Sr2CaIr (Pnma) by r2SCAN => Re(ε) at 633 nm -0.39, imaginary part of the dielectric constant at a wavelength of 633 nm 14
Si2Sr3Zn2 (C2/m) by r2SCAN => Re(ε) at 633 nm 3.9, imaginary part of the dielectric constant at a wavelength of 633 nm 14
Ni2RhTi2 (P4/mbm) by r2SCAN => Re(ε) at 633 nm 9.1, imaginary part of the dielectric constant at a wavelength of 633 nm 22
InPtTm (P-62m) by r2SCAN => Re(ε) at 633 nm 5.3, imaginary part of the dielectric constant at a wavelength of 633 nm 17
Cr3Si2V3 (R32) by r2SCAN => Re(ε) at 633 nm 0.43, imaginary part of the dielectric constant at a wavelength of 633 nm 39
Bi2IrZr6 (P-62m) by r2SCAN => Re(ε) at 633 nm 0.66, imaginary part of the dielectric constant at a wavelength of 633 nm 21
InIr2La6 (C2/m) by r2SCAN => Re(ε) at 633 nm -3.5, imaginary part of the dielectric constant at a wavelength of 633 nm 19
Ag4GaIn2 (P3m1) by r2SCAN => Re(ε) at 633 nm -22, imaginary part of the dielectric constant at a wavelength of 633 nm 16
As3Ca2GeRh4 (P-4m2) by r2SCAN => Re(ε) at 633 nm -6.8, imaginary part of the dielectric constant at a wavelength of 633 nm 12
AgPd2PtSc4 (R-3m) by r2SCAN => Re(ε) at 633 nm -5.4, imaginary part of the dielectric constant at a wavelength of 633 nm 6.1
Cu4InTi3 (P4/mmm) by r2SCAN => Re(ε) at 633 nm -0.99, imaginary part of the dielectric constant at a wavelength of 633 nm 16
Au4Ga3La2Pd (P-4m2) by r2SCAN => Re(ε) at 633 nm -5.3, imaginary part of the dielectric constant at a wavelength of 633 nm 13
AuNa2Sb2 (C2/m) by r2SCAN+rVV10 => Re(ε) at 633 nm 9.6, imaginary part of the dielectric constant at a wavelength of 633 nm 11
AgCuMg2 (P4/mmm) by r2SCAN => Re(ε) at 633 nm -14, imaginary part of the dielectric constant at a wavelength of 633 nm 23
AlAu4Ga2Y (R-3m) by r2SCAN => Re(ε) at 633 nm -10, imaginary part of the dielectric constant at a wavelength of 633 nm 19
Ca2Ir3ZnGa4 (P-4m2) by r2SCAN => Re(ε) at 633 nm -10, imaginary part of the dielectric constant at a wavelength of 633 nm 16